Simulation summary

[DD-PBE0] an O vacancy in amorphous InGaZnO4, 168-atom sample no. 4 (remark: a learned potential made the glass; not checked against measurements): defect level +2/0 below EC (positive = below the CBM), with each charge state at its minimum-energy site = 0.15 eV